{"formula": "MnIrAsO6", "sg": "P-31c, #163", "xc": "r2SCAN+U", "ħω_p [eV]": 1.13, "vF,rms [×10⁵ m/s]": 1.82, "ρ·λ [×10⁻¹⁶ Ω m²]": 77.9, "minimum plasma energy ħω_p [eV]": 0.59, "ωp,max [eV]": 1.32, "best-axis ρλ [×10⁻¹⁶ Ω m²]": 59.0}
{"formula": "Sc6Te3Se2S", "sg": "C2/m, #12", "xc": "r²SCAN", "ħω_p [eV]": 0.76, "vF,rms [×10⁵ m/s]": 2.05, "ρ·λ [×10⁻¹⁶ Ω m²]": 218, "minimum plasma energy ħω_p [eV]": 0.50, "ωp,max [eV]": 1.01, "best-axis ρλ [×10⁻¹⁶ Ω m²]": 142}
{"formula": "Cr6Ni16Si7 G phase", "xc": "r²SCAN", "ħω_p [eV]": 2.03, "vF,rms [×10⁵ m/s]": 1.76, "ρ·λ [×10⁻¹⁶ Ω m²]": 23.8, "spin polarization P of the electric current [%]": -2}
{"formula": "SrPt2ZnAl", "sg": "I-4m2, #119", "xc": "r²SCAN", "ħω_p [eV]": 5.56, "vF,rms [×10⁵ m/s]": 7.79, "ρ·λ [×10⁻¹⁶ Ω m²]": 13.4, "minimum plasma energy ħω_p [eV]": 5.38, "ωp,max [eV]": 5.64, "best-axis ρλ [×10⁻¹⁶ Ω m²]": 12.5}
{"formula": "HfNb2Ga", "sg": "Cmcm, #63", "xc": "r²SCAN", "ħω_p [eV]": 4.31, "vF,rms [×10⁵ m/s]": 4.06, "ρ·λ [×10⁻¹⁶ Ω m²]": 11.8, "minimum plasma energy ħω_p [eV]": 3.10, "ωp,max [eV]": 5.37, "best-axis ρλ [×10⁻¹⁶ Ω m²]": 7.77}
{"formula": "La2Pt4AsP3", "sg": "P-4m2, #115", "xc": "r²SCAN", "ħω_p [eV]": 3.89, "vF,rms [×10⁵ m/s]": 6.60, "ρ·λ [×10⁻¹⁶ Ω m²]": 22.2, "minimum plasma energy ħω_p [eV]": 2.44, "ωp,max [eV]": 4.44, "best-axis ρλ [×10⁻¹⁶ Ω m²]": 17.0}
{"formula": "SrZn2AlGe", "sg": "I4mm, #107", "xc": "r²SCAN", "ħω_p [eV]": 4.60, "vF,rms [×10⁵ m/s]": 8.50, "ρ·λ [×10⁻¹⁶ Ω m²]": 20.9, "minimum plasma energy ħω_p [eV]": 3.13, "ωp,max [eV]": 5.19, "best-axis ρλ [×10⁻¹⁶ Ω m²]": 17.2}
{"formula": "YSc5Ir6", "sg": "Cmmm, #65", "xc": "r²SCAN", "ħω_p [eV]": 4.28, "vF,rms [×10⁵ m/s]": 6.50, "ρ·λ [×10⁻¹⁶ Ω m²]": 19.3, "minimum plasma energy ħω_p [eV]": 3.62, "ωp,max [eV]": 5.31, "best-axis ρλ [×10⁻¹⁶ Ω m²]": 10.9}
{"formula": "Mn2Ga2Ge", "sg": "C2/m", "xc": "r²SCAN", "ħω_p [eV]": 3.18, "vF,rms [×10⁵ m/s]": 4.23, "ρ·λ [×10⁻¹⁶ Ω m²]": 21.6, "minimum plasma energy ħω_p [eV]": 2.51, "ωp,max [eV]": 3.84, "best-axis ρλ [×10⁻¹⁶ Ω m²]": 14.5}
{"formula": "MoRhPdPt", "sg": "P4mm", "xc": "r²SCAN", "ħω_p [eV]": 6.95, "vF,rms [×10⁵ m/s]": 5.97, "ρ·λ [×10⁻¹⁶ Ω m²]": 6.38, "minimum plasma energy ħω_p [eV]": 4.67, "ωp,max [eV]": 7.85, "best-axis ρλ [×10⁻¹⁶ Ω m²]": 5.07}
{"formula": "Eu4Ge3Si", "sg": "Pmm2, #25", "xc": "r²SCAN", "ħω_p [eV]": 2.32, "vF,rms [×10⁵ m/s]": 2.73, "ρ·λ [×10⁻¹⁶ Ω m²]": 28.9, "minimum plasma energy ħω_p [eV]": 1.66, "ωp,max [eV]": 2.85, "best-axis ρλ [×10⁻¹⁶ Ω m²]": 19.3}
{"formula": "Ti3Nb2", "sg": "I4/mmm, #139", "xc": "r²SCAN", "ħω_p [eV]": 3.57, "vF,rms [×10⁵ m/s]": 2.75, "ρ·λ [×10⁻¹⁶ Ω m²]": 11.6, "minimum plasma energy ħω_p [eV]": 2.91, "ωp,max [eV]": 3.86, "best-axis ρλ [×10⁻¹⁶ Ω m²]": 10.1}
{"formula": "SrNi3Cu9", "sg": "C2/m", "xc": "r²SCAN", "ħω_p [eV]": 4.07, "vF,rms [×10⁵ m/s]": 4.45, "ρ·λ [×10⁻¹⁶ Ω m²]": 13.9, "minimum plasma energy ħω_p [eV]": 3.83, "ωp,max [eV]": 4.39, "best-axis ρλ [×10⁻¹⁶ Ω m²]": 11.8}
{"formula": "TaWS4", "sg": "Amm2, #38", "xc": "r2SCAN+rVV10", "ħω_p [eV]": 2.16, "vF,rms [×10⁵ m/s]": 3.20, "ρ·λ [×10⁻¹⁶ Ω m²]": 34.1, "minimum plasma energy ħω_p [eV]": 0.47, "ωp,max [eV]": 2.98, "best-axis ρλ [×10⁻¹⁶ Ω m²]": 17.6}
{"formula": "La4Ir2Ag", "sg": "R-3m, #166", "xc": "r2SCAN+rVV10", "ħω_p [eV]": 2.97, "vF,rms [×10⁵ m/s]": 3.80, "ρ·λ [×10⁻¹⁶ Ω m²]": 23.6, "minimum plasma energy ħω_p [eV]": 2.72, "ωp,max [eV]": 3.08, "best-axis ρλ [×10⁻¹⁶ Ω m²]": 23.2}
{"formula": "V5P3", "sg": "P6_3/mcm, #193", "xc": "r²SCAN", "ħω_p [eV]": 2.58, "vF,rms [×10⁵ m/s]": 2.00, "ρ·λ [×10⁻¹⁶ Ω m²]": 16.8, "minimum plasma energy ħω_p [eV]": 2.39, "ωp,max [eV]": 2.92, "best-axis ρλ [×10⁻¹⁶ Ω m²]": 14.2}
{"formula": "Y4Ge2N", "sg": "I4/mmm", "xc": "r²SCAN", "ħω_p [eV]": 2.52, "vF,rms [×10⁵ m/s]": 2.80, "ρ·λ [×10⁻¹⁶ Ω m²]": 24.0, "minimum plasma energy ħω_p [eV]": 2.41, "ωp,max [eV]": 2.57, "best-axis ρλ [×10⁻¹⁶ Ω m²]": 23.4}
{"formula": "Na3Ba7Pt2", "sg": "Cmmm", "xc": "r²SCAN", "ħω_p [eV]": 2.32, "vF,rms [×10⁵ m/s]": 3.86, "ρ·λ [×10⁻¹⁶ Ω m²]": 37.6, "minimum plasma energy ħω_p [eV]": 1.97, "ωp,max [eV]": 2.56, "best-axis ρλ [×10⁻¹⁶ Ω m²]": 30.3}
{"formula": "Sc5SiSe5", "sg": "C2/m, #12", "xc": "r²SCAN", "ħω_p [eV]": 2.72, "vF,rms [×10⁵ m/s]": 5.23, "ρ·λ [×10⁻¹⁶ Ω m²]": 35.7, "minimum plasma energy ħω_p [eV]": 2.44, "ωp,max [eV]": 3.12, "best-axis ρλ [×10⁻¹⁶ Ω m²]": 28.0}
{"formula": "LiPbRu2O8", "sg": "C2/m, #12", "xc": "r²SCAN", "ħω_p [eV]": 0.89, "vF,rms [×10⁵ m/s]": 1.61, "ρ·λ [×10⁻¹⁶ Ω m²]": 108, "minimum plasma energy ħω_p [eV]": 0.69, "ωp,max [eV]": 0.99, "best-axis ρλ [×10⁻¹⁶ Ω m²]": 89.7}
{"formula": "Sc6Ga2Al", "sg": "Immm, #71", "xc": "r²SCAN", "ħω_p [eV]": 1.18, "vF,rms [×10⁵ m/s]": 1.53, "ρ·λ [×10⁻¹⁶ Ω m²]": 59.6, "minimum plasma energy ħω_p [eV]": 0.94, "ωp,max [eV]": 1.46, "best-axis ρλ [×10⁻¹⁶ Ω m²]": 39.8}
{"formula": "CaMg4Cu2", "sg": "P42/mnm", "xc": "r²SCAN", "ħω_p [eV]": 5.32, "vF,rms [×10⁵ m/s]": 7.71, "ρ·λ [×10⁻¹⁶ Ω m²]": 14.1, "minimum plasma energy ħω_p [eV]": 4.87, "ωp,max [eV]": 6.11, "best-axis ρλ [×10⁻¹⁶ Ω m²]": 11.3}
{"formula": "Y2RhAs2", "sg": "P6_3/mmc, #194", "xc": "r²SCAN", "ħω_p [eV]": 3.12, "vF,rms [×10⁵ m/s]": 3.75, "ρ·λ [×10⁻¹⁶ Ω m²]": 23.9, "minimum plasma energy ħω_p [eV]": 0.61, "ωp,max [eV]": 3.80, "best-axis ρλ [×10⁻¹⁶ Ω m²]": 16.2}
{"formula": "SrPdSn6", "sg": "Amm2, #38", "xc": "r²SCAN", "ħω_p [eV]": 4.86, "vF,rms [×10⁵ m/s]": 7.49, "ρ·λ [×10⁻¹⁶ Ω m²]": 16.5, "minimum plasma energy ħω_p [eV]": 3.90, "ωp,max [eV]": 5.62, "best-axis ρλ [×10⁻¹⁶ Ω m²]": 12.9}